Calculated properties

A neutral F vacancy (site 3 of 5) in Ag1 Ba1 F5 (P-1, No. 2) (cell size N_atoms = 28) was studied in hybrid DFT (HSE06) (remark: doubtful: a label or description may not fit the structure that was computed), where its calculated largest E_g near the Fermi energy equals 3.429 eV, its calculated energy separation between the highest filled and lowest empty states equals 1.774 eV and its maximum atom-resolved spin moment equals 0.609 μ_B.
Within MACE-MPA-0 (machine-learned potential), Co4 Mo1 Nb1 Ti6 (I4/mmm, No. 139) is found to have a polycrystalline transverse sound velocity of 2.337 km/s and an elastic Debye temperature θ_D of 324.0 K.
Ti3WCo2 (P4/mmm) was studied in SevenNet-0 (machine-learned potential), where its enthalpy of formation equals -0.38 eV per atom.
A (100) thin film of Al2 Pd1 Ti3 (~10 Å thick ({110} of the parent tetragonal lattice), outermost Al replaced by Zn) was studied in DFT (r2SCAN) (remark: doubtful), where its electronic DOS in a window of about ±0.2 eV centered on the Fermi energy equals 0.718 states/eV per atom, its degree of spin polarisation around E_F equals -1.25 % and its maximum atom-resolved spin moment equals 1.194 μ_B.
A neutral H interstitial in CrAs2 (Pnn2) (36-atom cell) was studied in DFT-PBEsol (remark: doubtful), where its net magnetic moment of the simulation cell (spin only) equals 0.484 μ_B and its maximum atom-resolved spin moment equals 2.115 μ_B.
Ni1 V1 (P4/nmm, No. 129) was studied in DFT (LDA) (remark: doubtful: it includes the strain energy of another functional's geometry), where its enthalpy of formation equals -0.16 eV per atom.
Within hybrid DFT (HSE06), the (001) surface plane of ordered Mg0.5Hg0.5O (C2/c, No. 15) (film 10.7 angstroms in thickness) is found to have an EA of 2.92 eV.
Within DFT (r2SCAN), the (10-10) surface of Hf2Mn3Fe (P63/mmc) (4.2 Å film) is found to have a mean nearest-neighbour (NN) spacing of 2.608 Å, a slab thickness between the outermost nuclei of 3.321 Å and a min. internuclear distance of 2.518 Å.
Ga2 Li1 Rh4 Zn1 (P4/mmm, No. 123) was studied in DFT-PBEsol, where its volume per atom equals 12.9 Å³ per atom.
Au1 Cu3 O8 Rb4 (Cm, No. 8) was studied in MACE-MPA-0 (machine-learned potential), where its Voigt–Reuss–Hill shear modulus equals 14.89 GPa, its Young's modulus E in the Hill approximation equals 39.13 GPa, its maximum zone-centre vibrational frequency of the computational cell equals 631.9 cm⁻¹, its RbCuO2–RbAuO2 mixing energy (Cmcm endmembers as reference) equals 2.500 meV per atom, its Poisson's ratio (Voigt–Reuss–Hill average) equals 0.314 and its v_L (polycrystal) equals 3.592 km/s.
Neutral antisite S on the Se sublattice (site 3 of 4) in a sheet of ordered Sn0.75Ge0.25SSe (cell size N_atoms = 36) was studied in hybrid DFT (HSE06), where its valence band maximum below the vacuum level equals 6.56 eV.
The (111) surface plane of potassium hexabromoiridate(IV) (Fm-3m, No. 225) (film 5.9 angstroms in thickness) was studied in DFT (LDA), where its work function equals 6.01 eV.
Within DFT (LDA), the (110) surface plane of Co1 Ga1 Mn1 Nb1 (F-43m, No. 216) (film 8.3 angstroms in thickness) is found to have a net spin moment of 0.43 μB/atom.
The (001) surface plane of Cr1 Rh2 (I4_1/amd, No. 141) (film 22.6 angstroms in thickness) was studied in DFT-PBEsol, where its surface energy γ equals 2.97 J/m2.
Pt substituting for Ir in Ir1 Ta3 (Pm-3n, No. 223) (on 1 of 8 sublattice sites) was studied in DFT (LDA), where its electronic DOS in a window of about ±0.4 eV centered on the Fermi energy equals 0.628 states/eV per atom.
The (100) surface plane of N5 Nb3 Ti2 (C2/m, No. 12) (film 10.2 angstroms in thickness) was studied in r²SCAN+SOC, where its work function equals 3.17 eV.
Zr substituting for Ta (site 2 of 3) in Al2 C4 Ta5 Ti1 (P-3m1, No. 164) (on 1 of 20 sublattice sites) was studied in hybrid DFT (HSE06), where its substitution energy E_sub equals -0.19 eV.
Within DFT-PBEsol, the (110) surface plane of Pt1 Zn2 Zr1 (F-43m, No. 216) (film 4.5 angstroms in thickness) is found to have a surface energy γ of 1.61 J/m2.
Within DFT-PBEsol, the (100) surface plane of ordered ZnSe0.2Te0.8 (I-4m2, No. 119) (film 6.4 angstroms in thickness) is found to have a valence band maximum below the vacuum level of 5.21 eV.
Hf13 Re2 Te10 (C2/m, No. 12) (pair in the middle configuration) was studied in rVV10, where its electronic DOS in a window of about ±0.4 eV centered on the Fermi energy equals 0.510 states/eV per atom.
Within DFT (r2SCAN), Cu substituting for Si (site 2 of 3) in HP2-silicon disulfide (on 1 of 12 sublattice sites) (remark: doubtful) is found to have a net magnetic moment of the simulation cell (spin only) of 0.111 μ_B and a maximum atom-resolved spin moment of 0.031 μ_B.
Ga substituting for Cd in Cd1 In1 Sb1 Se1 (R3m, No. 160) (on 1 of 7 sublattice sites) was studied in PET-OMAD-S (machine-learned potential), where its substitution energy E_sub equals 0.48 eV.
Bi1 In1 Te3 (Cm, No. 8) was studied in rVV10, where its volume per atom equals 34.4 Å³ per atom.
Within DFT (r2SCAN), In substituting for Ga (4-fold site) in Ga4AlN3P2 (C2) (1 in 12) is found to have a lattice parameter a of 10.87 Å, a lattice parameter b of 4.918 Å, a c lattice constant of 7.676 Å, an average nearest-neighbor distance at the 2-coordinate dopant site of 2.170 Å and a relative change in mean atomic volume of 1.856 %.
The (100) surface plane of ordered In0.8Ga0.2P (I-4, No. 82) (film 9.1 angstroms in thickness) was studied in hybrid DFT (HSE06), where its valence band maximum below the vacuum level equals 4.85 eV.
Within DFT (r2SCAN), the (11-20) surface of Nb4AlC2As (P-6m2) (6.4 Å film) is found to have an electronic DOS in a window of about ±0.2 eV centered on the Fermi energy of 0.607 states/eV per atom.
Pt3 Rh1 Zn4 (P4/mmm, No. 123) was studied in DFT (r2SCAN), where its electronic DOS in a window of about ±0.4 eV centered on the Fermi energy equals 0.237 states/eV per atom.
PbZnCd2SSe3 (Pm) was studied in DFT-PBEsol, where its enthalpy of formation equals -0.49 eV per atom.
Co substituting for Mn in Y3Mn2Ni7 (C2/m) (1 in 6) was studied in DFT (r2SCAN), where its substitution energy E_sub equals 0.31 eV.
Bi substituting for In in indium disilicate (Fd-3m, No. 227) (on 1 of 8 sublattice sites) was studied in hybrid DFT (HSE06) (remark: doubtful: it includes the strain energy of another functional's geometry), where its substitution energy E_sub equals 2.16 eV.
The (100) surface of NbSi2C3 (Imm2) (9.4 Å film) was studied in v2-sregTM, where its work function equals 4.17 eV.
Experimentally, In2Ge2O7 (C2/m) has a band gap of 4.43 eV. Within AM05, thortveitite-type indium germanate (C2/m, No. 12) is found to have a calculated largest E_g near the Fermi energy of 2.153 eV and a calculated energy separation between the highest filled and lowest empty states of 2.153 eV.